## orthorhombic ordered Sn₀.₅Si₀.₂₅Ge₀.₂₅S₂ (Pmmm)
GGA-PBEsol results
ΔH_f: -0.19 eV atom⁻¹

## Na4Fe4PAs3 (Pmm2)
PET-OMat-S (machine-learned potential) results
ΔH_f: -0.33 eV atom⁻¹

## 19H-SiC (P3m1)
r2SCAN+D4 results
remark: doubtful: it includes the strain energy of another functional's geometry
ΔH_f: -0.38 eV atom⁻¹
experimental value: SiC (phase not stated): formation enthalpy = -65.3 kJ/mol (298 K)

## Ni3Sn-type Ti₃In
SevenNet-l3i5 (machine-learned potential) results
ΔH_f: -0.17 eV atom⁻¹

## TaWO4 (I41md)
r2SCAN meta-GGA results
remark: doubtful: it includes the strain energy of another functional's geometry
ΔH_f: -2.45 eV atom⁻¹

## orthorhombic ordered Hf₀.₂₅Zr₀.₇₅O₂ (Immm)
GGA-PBE results
ΔH_f: -3.42 eV atom⁻¹

## cubic Co3 Ni20 P6 (Fm3̄m)
GGA-PBE results
ΔH_f: -0.27 eV atom⁻¹

## trigonal Cd3 S2 Te1 (P3m1)
vdW-DF results
ΔH_f: -0.64 eV atom⁻¹

## tetragonal Ce1 Hg2 In3 Rh1 (P4̄m2)
MACE-MPA-0 (machine-learned potential) results
ΔH_f: -0.33 eV atom⁻¹

## orthorhombic F4 Mg1 Pd1 (Cmmm)
GGA-PBEsol results
ΔH_f: -2.20 eV atom⁻¹

## VCuI2F (P2/m)
r2SCAN meta-GGA results
remark: doubtful: it includes the strain energy of another functional's geometry
ΔH_f: -1.05 eV atom⁻¹

## tetragonal Ca1 Nb2 O6 Pb1 (P4/mmm)
WC results
ΔH_f: -2.62 eV atom⁻¹

## trigonal C6 Si5 Ta1 (P3m1)
MACE-MPA-0 (machine-learned potential) results
ΔH_f: -0.16 eV atom⁻¹

## orthorhombic Ge2 O8 Si1 Zr1 (Imm2)
DFT-LDA results
ΔH_f: -2.61 eV atom⁻¹

## cubic Co3 N1 V1 (Pm3̄m)
LAK results
remark: doubtful: it includes the strain energy of another functional's geometry
ΔH_f: 0.12 eV atom⁻¹

## orthorhombic B4 Ga1 Gd1 (Cmmm)
PBE+U results
ΔH_f: -0.26 eV atom⁻¹

## MgTiCo6C2 (P4/mmm)
GGA-PBEsol results
ΔH_f: -0.22 eV atom⁻¹

## orthorhombic Cr1 O9 W2 (Cmmm)
GGA-PBEsol results
remark: doubtful: it includes the strain energy of another functional's geometry
ΔH_f: -1.94 eV atom⁻¹

## rhombohedral In2 N1 P1 (R3m)
GGA-PBEsol results
ΔH_f: 0.06 eV atom⁻¹

## cubic perovskite SrSnO₃
GGA-PBEsol results
ΔH_f: -2.31 eV atom⁻¹

## tetragonal Co2 Mn1 Ni2 W5 (P4/mmm)
MACE-MPA-0 (machine-learned potential) results
ΔH_f: 0.20 eV atom⁻¹

## rock-salt TaC (Fm3̄m)
r2SCAN+rVV10 results
ΔH_f: -0.76 eV atom⁻¹
experimental value: formation enthalpy = -144.1 kJ/mol (298 K)

## tetragonal B4 C4 Ca1 Ti1 (P4/m)
DFT-LDA results
remark: doubtful: it includes the strain energy of another functional's geometry
ΔH_f: -0.26 eV atom⁻¹

## tetragonal Mn2 Ni5 Pt1 (P4/mmm)
AM05 results
ΔH_f: -0.13 eV atom⁻¹